r2SCAN+U predicts that Mg3Fe4V6O24(021) surface (P-1) (terminated by half a plane of O, with O, O, O, O, half a plane of O and O beneath) has an out-of-plane displacement of outer oxygen atoms (positive away from the slab centre) of 0.20 angstrom.